Calculated properties

| Compound | Space group | Functional | Remark | Result |
|---|---|---|---|---|
| film of P4/mmm NbIr(100) on Pm-3n V3Si(100), fit 2 | - | r2SCAN+rVV10 | - | work of separation per unit area 5.15 J/m^2; smallest cross-interface atomic separation 2.28 angstrom; contact potential across the interface 0.823 eV |
| film of I4_1/amd TiO2(101) on P2_12_12_1 BaGeO3(001) | - | r2SCAN+rVV10 | - | work of separation per unit area 0.785 J/m^2; smallest cross-interface atomic separation 1.91 angstrom; interface dipole potential 1.85 eV |
| MoSi2N4/BiI3 van der Waals heterostructure | - | r2SCAN+rVV10 with HSE06 band edges | - | conduction band step from BiI3 to MoSi2N4 1.07 eV |
| 4H-SiC/a-Ca2La2O5 interface | - | DFT-r2SCAN | a learned potential made the glass | insulator mass density ρ 4.47 g/cm³; high-frequency dielectric constant of the insulator 3.62 |
| AuGa2 on Cd2SeTe(110) | - | r2SCAN with HSE06 band edges | this method failed a lab check: a barrier's change between two contacts on one III–V crystal; this method failed a lab check: a barrier's change between two nitrides or other such compounds on Si or Ge | electron barrier height 0.0208 eV; hole barrier height 1.08 eV |
| P63/mmc InSe(0001) on F-43m InP(111)B | - | r2SCAN+rVV10 | - | work of separation per unit area 0.257 J/m^2; smallest cross-interface atomic separation 3.56 angstrom; interface dipole potential -0.155 eV |
| Fd-3m Si(111) on P63/mmc MoTe2(0001) | - | r2SCAN+rVV10 | - | smallest cross-interface atomic separation 2.80 angstrom |
| Fm-3m Pt(100) contact to Pnma SrCaSn(100), fit 3 | - | r2SCAN+rVV10 with HSE06 band edges | this method failed a lab check: a barrier's change between two metals on one substrate | electron barrier height 0.0107 eV; hole barrier height 0.608 eV |
| Cd(0001)/HfO2(100) (polar orthorhombic hafnia structure) interface | - | r2SCAN+rVV10 with HSE06 band edges | - | electron barrier height 1.42 eV |
| Cmc21 Al4CO4(110) on P63mc AlN(10-10) | - | r2SCAN+rVV10 | - | work of separation per unit area 1.64 J/m^2; smallest cross-interface atomic separation 1.83 angstrom; interface dipole potential 0.691 eV |
| PbZr/a-Al2O3 interface | - | r2SCAN with HSE06 band edges | a learned potential made the glass; doubtful | hole barrier height 4.27 eV |
| Co(0001)/SrO-terminated SrTiO3(001) (cubic perovskite type) interface | - | r2SCAN+rVV10 with HSE06 band edges | - | electron barrier height 0.665 eV |
| CaCu6Ge2 | Cmcm | DFT-r2SCAN | - | volume per atom 16 Å^3/atom |
| R-3m RbLaO2(10-14) on P-3m1 Pr2O2S(01-11) | - | r2SCAN+rVV10 | - | work of separation per unit area 0.830 J/m^2; smallest cross-interface atomic separation 2.43 angstrom; interface dipole potential -1.66 eV |
| Fm-3m ZrO2(110)/R-3m NaTmS2(10-14) | - | r2SCAN+rVV10 with HSE06 band edges | 4f levels left out | valence band step from NaTmS2 to ZrO2 -2.36 eV; conduction band step from NaTmS2 to ZrO2 -0.532 eV |
| Pm-3m PdCu3(110) on F-43m GaP(110) | - | r2SCAN+rVV10 | - | smallest cross-interface atomic separation 2.20 angstrom; interface dipole potential -0.518 eV |